First-principles data

When Sn3O4 (P2_1/c, monoclinic) is calculated with LDA, the lowest optical phonon at the zone centre (negative if imaginary) is 79.85 cm⁻¹.

We ran rev-vdW-DF2 on Mg2In2Se5 (P-3m1) and found that its lowest optical phonon at the zone centre (negative if imaginary) is 22.57 cm⁻¹, its mean lattice thermal conductivity at 300 K is 3.170 W/(m K), its lattice thermal conductivity across the c axis at 300 K is 4.340 W/(m K), its lattice thermal conductivity along the c axis at 300 K is 0.831 W/(m K) and its mean lattice thermal conductivity at 300 K with a single isotope of each element is 3.209 W/(m K).

When LaHgSi (I41md) is calculated with r²SCAN, the density is 8.181 g/cm³, the mean distance to the nearest neighbour is 2.820 Å, the lattice constant a is 4.409 Å, the lattice constant c is 15.35 Å and the mean distance from the Hg site to its 3 nearest neighbours is 2.552 Å.

We ran SCAN on MnBiSbO6 (P312, trigonal) (remark: doubtful: it includes the strain energy of another functional's geometry) and found that its energy of mixing from MnSb2O6 and MnBi2O6 in the P-31m structure is 40.13 meV/atom.

We ran LAK on HfSe (P-6m2, hexagonal) (with the lattice vectors of TiSe) and found that its density of states within about 0.2 eV of the Fermi level is 0.070 states/eV per atom.

When Mg4PdAg (P4/mmm, tetragonal) is calculated with PBEsol (remark: without LO-TO splitting), the top optical phonon is 291 cm-1.

We ran PBEsol on AlMo4 (I4/m, tetragonal) and found that its lowest optical phonon at the zone centre (negative if imaginary) is 183.4 cm⁻¹.

When LiLaCoAl2 (P4/mmm, tetragonal) is calculated with r²SCAN, the calculated band gap is 0.00 eV.

We ran HSE06 on LaNiO4 (P-1, triclinic) (remark: doubtful) and found that its calculated band gap is 2.20 eV.

When IrCo2Al3 (P4/mmm, tetragonal) is calculated with HSE06, the net moment is 0.21 μB/atom.

We ran HSE06 on NaY2AgSe4 (P2/m) and found that its shortest distance from Se to its first shell of neighbours is 2.858 Å and its longest distance from Se to its first shell of neighbours is 2.990 Å.

We ran PBEsol on AlCu (P6/mmm, hexagonal) (ε_[1-100] = -1.2%, uniaxial) (remark: doubtful: the k-mesh, or the interpolation on it, may be too coarse; without LO-TO splitting) and found that its top optical phonon is 362 cm-1.